DFT results

DFT (PBEsol) gives Ti3Sn (Pm-3m) (+0.8% biaxial strain in the (001) plane) an average Fermi velocity of 1.887 10⁵ m/s, an E_strained − E_unstrained of 0.352 meV per atom and a mean in-plane stress σ∥ (positive = tensile) of 0.319 GPa.
DFT (PBEsol) predicts that Nb2MoNi (P4/mmm) (remark: doubtful) has an average Fermi velocity of 3.207 10⁵ m/s.